Within GAM, LaYRu₂Ge₂Si₄ (Amm2) is found to have a ΔHf of -0.5 eV atom⁻¹. Hf2V3Co (R-3m) (-1% uniaxial strain along [11-20]) was studied in DFT (PBEsol), where its lowest optical phonon frequency at Γ (imaginary shown as negative) equals 111.2 cm^-1.